{"formula": "h-boron nitride", "case": "(Mg_B + Be_B) complex", "xc": "HSE06", "remark": "Be_B–Mg_B(0) has rearranged away from the named sites", "net spin moment (charge 0) [μB]": 2}
{"formula": "Bi3Te2S", "sg": "P-3m1", "case": "dilute Mn solute", "xc": "r2SCAN+rVV10", "remark": "it replaces Bi", "heat of solution at saturation [eV]": 0.61, "change of volume [Å³ per solute atom]": -10.9, "solute moment [μB]": 4.3}
{"formula": "lead(II) titanate", "sg": "#15", "case": "Ti_i", "xc": "r2SCAN with HSE06 band edges", "remark": "further charges may be stable", "unpaired electrons (charge +4)": 0.00, "unpaired electrons (charge +3)": 1, "unpaired electrons (charge +2)": 2}
{"formula": "Hf3TiO8", "sg": "#121", "case": "Hf_Ti", "xc": "DD-RSH-CAM", "transition level above valence band (+2/0) [eV]": 1.43, "transition level below conduction band (+2/0) [eV]": 4.85}
{"formula": "Mn4Ta2O9", "sg": "#165", "xc": "r2SCAN+U", "volume [Å³ per atom]": 12}
{"formula": "bixbyite diindium trioxide", "case": "(Si_In + Mg_In) complex", "xc": "HSE06", "remark": "the host may rearrange around Mg_In–Si_In(+2); the host may rearrange around Mg_In(+1)", "binding energy (positive if they attract) (Mg_In(+1) + Si_In(+1) → Mg_In–Si_In(+2)) [eV]": 0.83}
{"formula": "zirconium triselenide", "sg": "#11", "case": "Cl_Se, site 2e at 0.74 0.25 0.45", "xc": "r2SCAN+rVV10 with HSE06 band edges", "remark": "further charges may be stable", "transition level above valence band (+1/0) [eV]": 1.00, "transition level below conduction band (+1/0) [eV]": 0.04}
{"formula": "antiperovskite Sc3SnC", "case": "(110) slab, terminated by ScSnC over 2 Sc and, on the other side, terminated by 2 Sc over ScSnC", "xc": "r2SCAN", "mean surface energy [J/m²]": 1.98, "mean tensile surface stress averaged over directions [N/m]": 1.4}
{"formula": "Na2BaMg(PO4)2", "sg": "P-3", "case": "(10-10) surface, ending in half a plane of BaMg over O, from the bulk band edges", "xc": "HSE06", "electron affinity [eV]": -1.2}
{"formula": "gallium germanium telluride", "sg": "#166", "case": "As_Te, in the growth that favours it most", "xc": "r2SCAN+rVV10 with HSE06 band edges", "formation energy with Fermi level in mid gap [eV]": 0.21}
{"formula": "stillwellite-type BaBAsO5", "xc": "r2SCAN", "formation energy [eV per atom]": -2.4}
{"formula": "MoSeS", "sg": "P-3m1", "case": "S on Mo's site, in the growth that favours it most", "xc": "r2SCAN+rVV10 with HSE06 band edges", "remark": "further charges may be stable", "formation energy with Fermi level at valence band top (charge +2) [eV]": 4.35, "formation energy with Fermi level at valence band top (charge +1) [eV]": 4.02, "formation energy with Fermi level at valence band top (charge 0) [eV]": 3.78, "formation energy with Fermi level at valence band top (charge -1) [eV]": 4.49, "formation energy with Fermi level at valence band top (charge -2) [eV]": 5.71}